molybdenum sulfide Mo3S4 (Cm, No. 8); r²SCAN; ρ: 5.40 g/cm³; energy relative to competing phases: 137 meV/atom; cohesive energy of the solid: 4.80 eV/atom; density of states at the Fermi energy: 0.25 per eV per atom; vs measured: Mo3S4 (R-3): density 5.2 g/cm³ (X-ray density from lattice parameters)
mercury bromide HgBr2 (Pnma, No. 62); r²SCAN+rVV10; ρ: 6.42 g/cm³; energy relative to competing phases: 14 meV/atom; cohesive energy of the solid: 1.76 eV/atom; vs measured: HgBr2 (Cmc21): cohesive energy 1.57 eV per atom (heats of formation); HgBr2 (rhombic, Cmc21): density 6.109 g/cm³ (298 K)
Bi2NbBr2 (I4/mmm); GGA-PBE; ρ: 5.62 g/cm³; cohesive energy of the solid: 3.35 eV/atom
MnAu4 intermetallic (Pnma, No. 62); GGA-PBE; ρ: 16.10 g/cm³; energy relative to competing phases: 18 meV/atom; cohesive energy of the solid: 3.27 eV/atom; density of states at the Fermi energy: 0.39 per eV per atom; vs measured: MnAu4 (ordered tetragonal, I4/m): density 16.7 g/cm³
sodium cadmium silicide Na2CdSi (P6_3/mmc, No. 194); r²SCAN; ρ: 3.37 g/cm³; energy relative to competing phases: -11 meV/atom; cohesive energy of the solid: 2.07 eV/atom; density of states at the Fermi energy: 0.07 per eV per atom
AlBe2SbO6 (C2, No. 5); r²SCAN; ρ: 4.82 g/cm³; energy relative to competing phases: 115 meV/atom; cohesive energy of the solid: 5.54 eV/atom
magnesium thorium tin bromide MgThSnBr8 (I-4, No. 82); optB86b-vdW; ρ: 4.88 g/cm³; energy relative to competing phases: 68 meV/atom
vanadium molybdenum oxide VMo3O6 (R3, No. 146); r²SCAN; ρ: 6.80 g/cm³; energy relative to competing phases: 73 meV/atom; cohesive energy of the solid: 5.88 eV/atom; density of states at the Fermi energy: 0.06 per eV per atom
SrCoB2O6 (R-3, No. 148); r²SCAN+U; ρ: 4.10 g/cm³; energy relative to competing phases: 105 meV/atom
strontium cobalt iron oxide Sr5Co2Fe2O11 (I4/mmm, No. 139); r²SCAN+U; ρ: 5.23 g/cm³
AgCoP2Se6 (P-31c); r²SCAN+rVV10; ρ: 5.15 g/cm³; energy relative to competing phases: 31 meV/atom; cohesive energy of the solid: 3.33 eV/atom
TiCuGa intermetallic (P6_3/mmc, No. 194), treated as non-magnetic; r²SCAN; ρ: 7.02 g/cm³; cohesive energy of the solid: 4.17 eV/atom; density of states at the Fermi energy: 0.95 per eV per atom